First-principles data

| compound | symmetry | system | theory | result | experimental value |
|---|---|---|---|---|---|
| GaAlP2 | P-4m2 | - | r2SCAN | lowest Γ-point phonon frequency excluding acoustic modes (imaginary reported as negative) 131.1 1/cm; mean high-frequency relative permittivity 8.330 | - |
| CaSO4 | F-43m | +1% uniaxial strain along [111] | PBE | lowest Γ-point phonon frequency excluding acoustic modes (imaginary reported as negative) -31.89 1/cm; mean high-frequency relative permittivity 1.833; long-wavelength index of refraction (isotropic average) 1.354; birefringence Δn (ne − no) 0.002 | unstrained CaSO4 (anhydrite, Cmcm): electronic permittivity 2.5 (polycrystal, optical frequencies), size of the birefringence 0.044 (single crystal, average value for the natural mineral); unstrained CaSO4 (monoclinic): refractive index 1.5 |